Simulation summary

With r2SCAN, we obtain for an O atom (bonded to 2 In and 1 Ga at 1.92 to 2.05 Å) in a-In-Ga-O (cation ratio In:Ga = 1:5) (pristine structure from quench run 7) (remark: such values missed their lab check; a learned potential made the glass) an electric quadrupole coupling constant C_Q of the O-17 nucleus of 5.91 MHz and a quadrupolar asymmetry parameter ηQ of 0.51. With optB88-vdW//rev-vdW-DF2, we obtain for loss of CH₂CHCH₂ from adsorbed Ni(CH₂CHCH₂)₂, giving Ni(CH₂CHCH₂)* and CH₂CHCH₂*, on Si-terminated NiSi₂(111) already carrying 2.6 N(CH₃)₂ per nm² (cell cross-section 1.15 nm^2) (remark: the same calculation in rev-vdW-DF2 missed its lab check on clean surfaces' barriers) a reaction barrier measured from the adsorbed reactant of 0.32 eV, a TS energy vs. gas-phase reactant of -1.96 eV and a ΔEa,app (covered − clean), with gas-phase reference states of 0.88 eV. With r²SCAN+rVV10, we obtain for initially bare Rh(111), after adsorbing 5.4 I per nm² (0.75 nm² cell) (remark: from a provisional projection; r2SCAN+rVV10's magnetism here may be an artefact) an average back-bond ICOHP to Rh before surface modification (bonds that stay intact, surface Rh that receives 1 added I) of -1.27 eV and a mean ICOHP of remaining rhodium–rhodium back bonds after the modification at surface Rh attached to 1 added I of -1.22 eV. Calculations on a substitutional manganese impurity at the gallium site in monoclinic Ga₂O₃ (octahedrally coordinated Ga site, +1 charge state, spin with 3 unpaired electrons, without carrier scattering, 1e20 cm⁻³ defects) with r²SCAN + T-matrix and Boltzmann transport (remark: this method missed its lab check on dopants that give free carriers; the defect's scattering is probably a little low; leaves out scattering by the defect's spin or reorientation) yield a ⟨τph-def⁻¹⟩ at 1.5 THz (IFC perturbation only) of 0.34 ns⁻¹, a ⟨τph-def⁻¹⟩ at 2 THz (IFC perturbation only) of 1.5 ns⁻¹, a ⟨τph-def⁻¹⟩ at 3 THz (IFC perturbation only) of 6.7 ns⁻¹, a ⟨τph-def⁻¹⟩ at 4 THz (IFC perturbation only) of 26 ns⁻¹ and a ⟨τph-def⁻¹⟩ at 6 THz (IFC perturbation only) of 30 ns⁻¹. Calculations on Y-doped Pbcn HfO₂ (6.25 cat.% Y) with compensating O vacancies on 1.56% of O sites (on a (111) polar-phase template at +3% epitaxial strain, in its own energetically favored orientation, one Hf₃₀Y₂O₆₃ quasirandom configuration) with r²SCAN+rVV10 (remark: not checked against measurements) yield a min(apc, bpc, cpc) of 5.047 angstrom, an intermediate pseudocubic lattice constant of 5.212 angstrom and a maximum pseudocubic lattice parameter of 5.538 angstrom. With r²SCAN with a full core hole, we obtain for an O atom (neighbours Ga at 1.81 Å (which has 4 O), In at 2.10 Å (5 O), In at 2.18 Å (5 O), In at 2.61 Å (6 O)) in a-In–Ga–Zn–O with cation ratio In:Ga:Zn = 3:2:1 (pristine, quenched model 1, 1 eV broadening, energies calibrated against the measured ZnO peak) (remark: such values missed their lab check; a learned potential made the glass) an O K-edge absorption onset at a cross section of 0.25 Mb of 531.92 eV, a spectral centroid Ec of the oxygen K-edge absorption in the range 528 to 548 eV of 538.75 eV, an E_peak (O K-edge XAS, peak 1 of 4) of 533.8 eV, a hν at the 2nd of 4 O K-edge absorption maxima of 536.9 eV, an O K-edge XAS peak energy E_peak (3rd of 4) of 540.5 eV and an energy of the 4th of 4 peaks in the oxygen K-edge X-ray absorption spectrum of 543.2 eV. With r²SCAN+rVV10, we obtain for a surface O atom (bonded to 2 Ta, and to Hf of the adsorbate; 1.9 Å below the adsorbate-free surface's top heavy atom; one of 2 alike) beside the adsorbed product of the step O-Hf(C5H5)(NMe2)2* + H2O → O-Hf(C5H5)(NMe2)(OH)* + HNMe2 (earlier: HfCp(NMe2)3 binds at O-H and loses NMe2 as HNMe2) on amorphous Ta2O5 with 4.7 OH per nm² (coverage 0.79 per nm²) (remark: one small patch, and a learned potential made the glass; the surface is metastable, as it has a lower form; the product may have lower forms) a shortest O–Ta bond of 2.05 angstrom, a longest O-Ta bond distance of 2.07 angstrom and a substrate–adsorbate bond distance d(O–Hf) of 2.07 angstrom. Calculations on an O atom (of a hydroxyl; neighbours Ga at 1.97 Å (which has 5 O), In at 2.13 Å (4 O), In at 2.60 Å (6 O); H at 0.988 Å; 0.99 Å from the defect) at interstitial H (charge +1; as a hydroxyl; nearest metals Ga at 2.5 Å, In at 2.6 Å, In at 2.9 Å, In at 3.0 Å and In at 3.1 Å) in amorphous In-Ga oxide (In:Ga = 3:1) with LAK on r²SCAN geometries (remark: such values missed their lab check; a learned potential made the glass; the sign means little, as η is near 1) yield an electric quadrupole coupling constant C_Q of the O-17 nucleus of -5.50 MHz and a quadrupolar asymmetry parameter ηQ of 0.80.